At the DD-r2SCANH level, CdZn3Se2Te2 [R3m] shows a calculated band gap of 1.74 eV.
According to DFT-HSE06, MnS5F [C2] has a calculated band gap of 0.00 eV.
According to DFT-HSE06, CuCdGaS3 [Cc] (P1 site ordering, fraction of unlike pairs = 71%) has a calculated band gap of 1.52 eV.
At the DFT (LDA) level, GeP4S7 [P-3m1] shows a calculated band gap of 0.34 eV.